When ScGaAl2N4 (space group No. 6) is calculated with r2SCAN meta-GGA, the minimum first-shell distance around N is 1.848 Å and the maximum distance from N to its first-shell neighbors is 2.133 Å.

When TiIrNiGe (space group No. 119) is calculated with r2SCAN meta-GGA, the D_calc is 11.42 g cm⁻³, the average distance from each atom to its closest neighbor is 2.655 Å, the unit cell dimension a is 3.837 Å, the lattice parameter c is 7.339 Å and the average distance from the Ni site to its 12 nearest neighbors is 2.674 Å.

When SrPbO2 (space group No. 26) is calculated with DFT-LDA, the V/N is 16.8 Å^3/atom.

When CsNbOBrCl3 (space group P1) is calculated with DFT (PBEsol), the ΔEf is -1.82 eV per atom.

When Ti2VC2N (space group No. 12) is calculated with HSE03, the V/N is 9.3 Å^3/atom.

We ran G0W0+BSE on RbK2NaBr4 (space group No. 10) and found that its RI at 589 nm (incl. excitons) is 1.678.

We ran r2SCAN meta-GGA on CuIn4Sb (space group No. 12) (lattice fixed to that of AgIn4Sb) and found that its density of states N(E) averaged over approximately EF ± 0.2 eV is 0.424 states/eV per atom.

When FeRh3Al2 (space group No. 123) is calculated with optPBE-vdW, the c13 is 152.5 GPa, the c33 is 269.9 GPa, the c44 is 108.4 GPa, the maximum local spin moment is 3.128 μ_B, the isotropic Poisson ratio (VRH) is 0.302 and the longitudinal wave speed cL in a polycrystal is 6.002 km/s.

We ran r2SCAN meta-GGA on NiPt2Au9 (space group No. 12) (ε_biax = -1.5% in the (001) plane) and found that its density of states N(E) averaged over approximately EF ± 0.4 eV is 0.487 states/eV per atom, its E_strain is 4.469 meV atom⁻¹ and its direction-averaged in-plane stress σip (positive for tension) is -3.283 GPa.

When AlHfTaO6 (space group No. 102) is calculated with r²SCAN+D3(BJ)-ATM, the conduction-band effective mass is 1.08 m_e.

We ran SCAN+rVV10 on NaS (sodium disulfide) (space group No. 71) and found that its calculated minimum direct band gap is 1.818 eV.

When La2AsSb (space group No. 123) is calculated with r²SCAN+rVV10, the density of states N(E) averaged over approximately EF ± 0.2 eV is 0.062 states/eV per atom.